First-principles data

| compound | space group | theory | second-order elastic constant C46 [GPa] |
|---|---|---|---|
| MoP4 | C2/c | DFT (r2SCAN) | -5.3 |